{"formula": "Rb2LaIO6", "sg": "Fm-3m", "xc": "PBE", "total magnetic moment per atom [μ_B/atom]": 0.00}
{"formula": "KVCl3", "sg": "Pnma", "xc": "r2SCAN+U+rVV10", "total magnetic moment per atom [μ_B/atom]": 0.00}